Simulation summary

We ran PBEsol ΔSCF on r2SCAN+rVV10 geometries on a surface Mo atom (bonded to O and 10 Mo, and to O and C of the adsorbate; 1.1 Å below the adsorbate-free surface's top heavy atom) beside intact adsorbed MeCHO on Mo(110), with half a layer of O in threefold hollows (2×1) (coverage 0.89 per nm²) and found that its Mo 3d5/2 BE (vs. E$_{F}$, one-point calibration to experiment) is 228.26 eV and its Mo 3d5/2 core-level shift with respect to the substrate line is 0.36 eV. We ran PBEsol ΔSCF on r2SCAN+rVV10 geometries on a Mo atom (bonded to O and 4 Cl, and to O of the surface) of intact adsorbed MoOCl4 on OH-terminated amorphous HfO$_{2}$ (6.7 OH nm⁻²) (0.84 nm⁻² coverage) (remark: its lab check passed, but had no case like this; one small patch, and a learned potential made the glass; its calibration, in a metal, may not carry over; at best metastable, as a reacted form is lower; a bond of the surface opens; less sure, as electrons probably drifted into a level that the hole pulls down; functionals disagree widely; less sure for a transition metal in a compound) and found that its Mo 3d5/2 core-level binding energy (CLBE, from the surface's pre-adsorption vacuum level, aligned to one measured peak) is 236.80 eV.